r2SCAN gives an In atom (neighbours O at 2.09, 2.13, 2.17 and 2.20 Å; nearest metal In at 3.14 Å; 2.19 Å from the defect) with the most spin in its sphere at an O vacancy (charge +1; the missing O was bonded to 2 In, 1 Ga and 1 Zn; nearest metals In at 2.1 Å, In at 2.2 Å, Ga at 2.4 Å, Zn at 2.5 Å and In at 3.2 Å) in InGaZnO<sub>4</sub> in the amorphous state (remark: a learned potential made the glass; this form is never the stable one in HSE06) an atomic s spin population ρ<sub>s</sub> in the PAW sphere of 0.081 electrons, a l = 1 projected spin population in the atom's PAW augmentation sphere of 0.047 electrons and a n<sub>d</sub>↑ − n<sub>d</sub>↓ in the atom's PAW sphere of 0.009 electrons. r2SCAN predicts that interstitial N paired with Zr substituting for Cu in cubic Cu (space group Fm-3m, cubic) (108 atoms in the defect-free supercell) (remark: not checked against measurements) has a binding energy E<sub>b</sub> in the most energetically favorable arrangement identified (positive values indicate attraction) of 1.145 eV. HSE06-D3(BJ)//r2SCAN+rVV10 gives the reaction O-H* + Ru(tmm)(CO)3 → O-Ru(CO)3(tmm·H)* (Ru(tmm)(CO)3 = tricarbonyl(trimethylenemethane)ruthenium) at a full inhibitor layer of (dimethylamino)trimethylsilane (bound by SiMe3(NMe2) + H* → SiC3H9* + C2H7N; 2.0 per nm²) on β-Si3N4(0001) with 6.0 OH and 6.0 NH per nm² (1.50 nm² cell) (remark: not checked against measurements; the slab has a lower form) an energy of the adsorbed products relative to the separated reactants of 1.77 eV. HSE06-D3//r2SCAN+rVV10 gives adsorbed B<sub>2</sub>H<sub>6</sub> on fluorinated monoclinic-phase HfO<sub>2</sub>(001) with a bridging F density of 7.6 nm⁻² (coverage 0.95 per nm², reacted: 1 of its B on 1 O, 1 of its B on 1 Hf, 1 of its H on 1 Hf, rearranged, and in the adsorbate 1 B-H bond opened) (remark: not checked against measurements; one of several forms of this termination; the surface is metastable, as it has a lower form; other products may be lower) a reactive adsorption energy from the gas (negative if exothermic) of -0.93 eV.